DFT results

rev-vdW-DF2//r2SCAN+rVV10 gives the etch step (*Si)2(*SiH)SiF + HF(g) + H2O(g) → (*Si)(*SiH)SiF2 + *SiH + H2O(g) (HF breaking the Si-Si back bond, with H2O as the proton's relay) on Si(100)-(2×1), with one H on each dimer atom (1.18 nm² cell) (remark: r2SCAN+rVV10 missed its lab check on barriers; a higher saddle may lie on the way; the saddle covers only a later part of the step) an activation barrier (from the adsorbed state) of 1.25 eV and a transition-state energy (relative to the separated reactants) of 0.43 eV.

HSE06-D3(BJ)//r2SCAN+rVV10 predicts that the reaction O-InMe2* + O3 → O-InMe(OOOMe)* (oxidant's insertion; following O-H* + InMe3 → O-InMe2* + CH4; the grafted In is bonded to one O and one OH of the surface) on α-cristobalite SiO2(101) with 4.9 single silanols per nm² (1.63 nm² cell) (remark: not checked against measurements; one determinant describes ozone poorly; the surface has already gained unpaired spins) has an activation barrier (from the adsorbed state) of 0.07 eV.